DFT results

Task: estimate the r²SCAN result for a Ga atom (bonded to 4 O; 3.78 Å from the defect) at an O vacancy holding one H (charge +1; as H on metal; the missing O was bonded to 1 Ga and 3 Zn; nearest metals Zn at 1.7 Å, Zn at 1.8 Å, Zn at 2.6 Å, Ga at 3.2 Å and Ga at 3.2 Å) in amorphous gallium-zinc oxide (1:1 Ga:Zn) (remark: such values missed their lab check; a learned potential made the glass; includes a lasting rearrangement of the glass; the sign means little, as η is near 1).
Answer: quadrupole coupling C_Q of ⁷¹Ga -27.4 MHz and field-gradient asymmetry η 0.99

Task: estimate the rev-vdW-DF2 result for adsorbed SiH2OCH(CH2N(CH3)2)(CH3) on the (111) surface of copper.
Answer: shortest bond from adsorbate Si to surface Cu 2.30 Å, shortest bond from adsorbate H to surface Cu 1.85 Å, C-C bond length within the adsorbate 1.52 Å, C-N bond length within the adsorbate 1.48 Å, C-O bond length within the adsorbate 1.42 Å and O-Si bond length within the adsorbate 1.69 Å

Q: What does HSE06 ΔSCF on r2SCAN geometries give for F on O's site next to N on O's site in bixbyite In2O3 (space group Ia-3) (charge 0, atom: F with 4 In at 2.24 to 2.53 Å, 4 O at 2.68 to 2.87 Å and 1 N at 2.88 Å, part of the defect) (remark: such values missed their lab check, which had only other elements)?
A: The core-level F 1s binding-energy shift (relative to F on O's site at charge +1) is -0.63 eV.

Q: What does PBEsol + transition-state theory with r2SCAN vibrations give for RuSi (space group Pm-3m) (0.2 at.% Si-rich) (remark: the same calculation in r2SCAN missed its lab check on diffusion in compounds; a lower path may exist)?
A: The Arrhenius activation energy at 300 °C of the net-transport (not tracer) diffusivity of Si is 3.68 eV, the log10 of the net-transport (not tracer) diffusivity of Si in cm²/s at 100 °C is -47.0, the log10 of the net-transport (not tracer) diffusivity of Si in cm²/s at 300 °C is -29.7 and the log10 of the net-transport (not tracer) diffusivity of Si in cm²/s at 400 °C is -24.9.

Task: estimate the r2SCAN-D4//PBE0-D3(BJ) result for the gas-phase reaction AlH2(vinyl) → AlH2 + vinyl (remark: not checked against measurements).
Answer: bond dissociation enthalpy at 298 K 353.0 kJ/mol

Q: What does r2SCAN+rVV10 give for Ce-substituted HfO2 with the tetragonal P42/nmc structure and an Ce cation fraction of 12.5% (lattice-matched to the polar phase's (001) plane under +2% biaxial strain, own minimum-energy orientation, cation disorder from a single Hf28Ce4O64 SQS) (remark: the tetragonal cell is distorted, and is tetragonal only on average)?
A: The mean Bader charge of Ce is 2.41 e, the mean Bader charge of Hf is 2.72 e and the mean Bader charge of O is -1.34 e.

Q: What does PBEsol (partly with r2SCAN force constants) + T-matrix and Boltzmann transport give for a substitutional Fe impurity (Fe_{Si}) in Si (defect charge -1, spin moment 1 μB, 1×10²⁰ defects per cm³, phonon-electron scattering not included) (remark: the same calculation in r2SCAN missed its lab check on dopants that give free carriers; leaves out scattering by the defect's spin or reorientation; rough, as its electronic state depends on the k-points)?
A: The mean phonon-defect scattering rate from the mass change alone (1 THz) is 0.034 ns⁻¹, the mean phonon-defect scattering rate from the mass change alone (1.5 THz) is 0.20 ns⁻¹, the mean phonon-defect scattering rate from the mass change alone (2 THz) is 0.85 ns⁻¹, the mean phonon-defect scattering rate from the mass change alone (3 THz) is 20 ns⁻¹, the mean phonon-defect scattering rate from the mass change alone (4 THz) is 36 ns⁻¹ and the mean phonon-defect scattering rate from the mass change alone (6 THz) is 21 ns⁻¹.

Task: estimate the r2SCAN+rVV10 result for the reaction N-H* + butanal → N-(butanal·H)* on AlN(0001) with 75% of the surface Al atoms bearing NH2 and 25% bearing NH3 (1.00 nm² supercell) (remark: the polar slab has an unscreened field).
Answer: Bader charge of the reacting C atom at the transition state 1.03 e and Bader charge of the reacting O atom at the transition state -1.28 e

Task: estimate the transition-state theory on rev-vdW-DF2//r2SCAN+rVV10 result for the reaction O-H* + Ru(dmpd)2 → O-Ru(dmpd)* + Hdmpd (Ru(dmpd)2 = bis(2,4-dimethylpentadienyl)ruthenium) on OH-terminated amorphous TiO2 (4.1 OH nm⁻²) (supercell area 1.46 nm², p_gas = 10 Pa) (remark: this method missed its lab check on sticking probabilities; one patch of a glass that a learned potential made; the product can fall back, so it assumes a further step that takes 1 s).
Answer: log10 of the net rate per site in s⁻¹, ignoring competing reactions (150 °C) -1.0, log10 of the net rate per site in s⁻¹, ignoring competing reactions (250 °C) 0.2, log10 of the net rate per site in s⁻¹, ignoring competing reactions (350 °C) 0.6 and log10 of the net rate per site in s⁻¹, ignoring competing reactions (450 °C) 0.4

Q: What does HSE06 on r2SCAN geometries give for an In atom (neighbours O at 2.07, 2.10, 2.15, 2.16, 2.23 and 2.53 Å; nearest metal Ga at 2.96 Å; 4.64 Å from the defect) at an O vacancy (charge +1; the missing O was bonded to 2 In and 1 Ga; nearest metals In at 1.9 Å, In at 2.2 Å, Ga at 2.9 Å, Ga at 3.2 Å and Zn at 3.2 Å) in low-density amorphous InGaZnO4 (5.53 g/cm³) (remark: not checked against measurements; a learned potential made the glass; this method's Ga and In couplings were 30 to 70% too small in two measured radicals; the isotropic part lacks core polarization; this form is never the stable one in HSE06)?
A: The isotropic ¹¹⁵In hyperfine coupling is 66.5 MHz, the principal ¹¹⁵In hyperfine value (smallest in size) is 63.9 MHz, the principal ¹¹⁵In hyperfine value (middle in size) is 64.4 MHz and the principal ¹¹⁵In hyperfine value (largest in size) is 71.3 MHz.

Task: estimate the optB88-vdW//r2SCAN+rVV10 result for the reaction Ru(PhEt)(Et-chd) → Ru(PhEt)* + Et-chd* (Ru(PhEt)(Et-chd) = (1-ethyl-1,4-cyclohexadiene)(ethylbenzene)ruthenium) at a full inhibitor layer of butylphosphonic acid (bound by BuPO3H2 → PC4H10O3* + ½ H2; 5.7 per nm²) on bare (0001) face of ruthenium (1.57 nm² supercell) (remark: not checked against measurements; a surface atom is drawn up, over an unknown barrier; crowded by its periodic images; from a constrained structure, not a true saddle; its electronic state is in doubt; the reference layer relaxed to a lower form).
Answer: activation barrier (from the adsorbed state) 7.23 eV

Q: What does r2SCAN+rVV10 give for a substrate-free ZrO2 film with a thickness of 6 cation layers, cut parallel to the (010) plane of the polar Pca21 crystal (P ∥ c, 4 H2O(ads) per face, 27 Å² cell) (remark: not checked against measurements)?
A: The surface stress along the cell's 5.08 Å edge (positive if tensile) is -1.13 N/m, the surface stress perpendicular to the cell's 5.08 Å edge (positive if tensile) is -0.02 N/m and the magnitude of the shear surface stress along the cell's 5.08 Å edge is 0.06 N/m.

Task: estimate the B2GP-PLYP-D3(BJ)//ωB97X-D3(BJ) result for the gas-phase dissociative electron attachment e⁻ + SiFBr2I → SiBr2I + F⁻ (remark: not checked against measurements).
Answer: thermochemical threshold energy at 0 K 2.87 eV

Task: estimate the r2SCAN-D4//ωB97X-D3(BJ) result for the gas-phase ion-pair formation e⁻ + SbH(NHMe)2 → SbH(NHMe)⁻ + NHMe⁺ (rearranged) + e⁻ (remark: not checked against measurements).
Answer: thermochemical threshold energy at 0 K 7.38 eV

Task: estimate the HSE result for an Al atom (bonded to 6 O at 1.85 to 2.10 Å; 6.2 Å into the amorphous Al2O3 from the interface) in a stack of Al2O3-covered Si(001) (remark: one small model of the interface).
Answer: intrinsic-atomic-orbital (IAO) charge of Al (ground state) 1.29 e

Q: What does CCSD(T)//ωB97X-D3(BJ) give for the gas-phase dissociative electron attachment e⁻ + SiBr(OMe)2 → SiBr(OMe) + OCH3⁻ (remark: not checked against measurements)?
A: The thermochemical threshold energy at 0 K is 1.36 eV.

Q: What does transition-state theory on HSE06-D3(BJ)//r2SCAN+rVV10 give for the reaction OH* + PhPO3H2 → C6H6O3P* + H2O (PhPO3H2 = phenylphosphonic acid) on amorphous Al2O3 with 7.2 OH per nm² (1.11 nm² cell, gas at 10 Pa) (remark: r2SCAN+rVV10 missed its lab check on sticking probabilities; one patch of a glass that a learned potential made; the slab has a lower form; with estimated vibrations)?
A: The log10 of the reverse rate constant in s⁻¹ (250 °C) is 9.6 and the log10 of the reaction probability per collision (250 °C) is 0.0.

Q: What does r²SCAN give for a free-standing 1.06 nm thick (110) film of IrAl (space group Pm-3m) (thickness: 5 atomic layers, adsorbate: H (ordered, top side only), coverage: 7.9 atoms/nm²)?
A: The relaxed interlayer spacing (layers 1 and 2 from the top) is 2.154 Å, the relaxed interlayer spacing (layers 2 and 3 from the top) is 2.113 Å and the relaxed interlayer spacing (layers 3 and 4 from the top) is 2.107 Å.

Q: What does transition-state theory with Eckart tunneling on PBE0-D3(BJ)//ωB97X-D3(BJ) give for the gas-phase oxidative addition Ru(Me-amd)2(CO) + HCl → RuH(Me-amd)2Cl(CO) (Me-amd: N,N'-dimethylacetamidinate) (remark: the same calculation in ωB97M-V missed its lab check on rates; part of the path wasn't followed, so the barrier may be higher; one step's saddle wasn't found in DFT; overstated, as the saddle lies below the reactants; may be far slower at low pressure)?
A: The log10 of the rate constant in cm³ molecule⁻¹ s⁻¹ (100 °C, high-pressure limit) is -11.3, the log10 of the rate constant in cm³ molecule⁻¹ s⁻¹ (200 °C, high-pressure limit) is -11.6, the log10 of the rate constant in cm³ molecule⁻¹ s⁻¹ (300 °C, high-pressure limit) is -11.8 and the log10 of the rate constant in cm³ molecule⁻¹ s⁻¹ (400 °C, high-pressure limit) is -11.9.

Q: What does r2SCAN+rVV10 give for Sc-alloyed layered hexagonal GaN (buckling fixed at zero) with an overall Sc cation fraction of 25% and doped and undoped layers alternating along the c axis (relaxed lattice, Ga36Sc12N48 simulation cell) (remark: not checked against measurements)?
A: The energy relative to the wurtzite phase is 283.9 meV per formula unit.

Q: What does transition-state theory on HSE06-D3(BJ)//r2SCAN+rVV10 give for CF3C2H4SH adsorbed on methylated amorphous SiO2 (a model of SiOCH), with 2.8 Si-CH3 and 1.4 OH per nm² (1.45 nm² cell, gas at 10 Pa) (remark: not checked against measurements; one patch of a glass that a learned potential made; the slab may have a lower form)?
A: The log10 of the equilibrium fractional coverage by the intact molecule, ignoring reactions (250 °C) is -7.0.

Q: What does HSE give for a near-interface oxygen vacancy with H and F added to it in the a-SiO2/a-InGaZnO4 stack (model 2) (1.2 Å into the a-InGaZnO4 from interface 1) (remark: one site in one model; shallow levels aren't counted)?
A: The stable charge across the gap of amorphous InGaZnO4 is 2 e.

Task: estimate the ωB97M-V//ωB97X-D3(BJ) result for the gas-phase dissociation InMe2(NCO) → InMe(NCO) + CH3 (remark: not checked against measurements).
Answer: bond dissociation energy at 0 K 2.72 eV

Task: estimate the LAK result for an N vacancy in a stack of amorphous SiO2 between TaN(001) electrodes with 4.0 more O per nm² (in the electrode's outer plane at interface 1, at a site bonded to 5 Ta, 8.0×10¹³ per cm²) (remark: one site in one model; only its sign was checked against measurements).
Answer: shift of the electron barrier (positive if the effective work function rises) -0.02 eV